DFT results

Mg$_8$AuAl$_2$ (Immm, no. 71); r2SCAN; real dielectric function ε$_1$(633 nm) -26; imaginary part of the dielectric function at 633 nm 33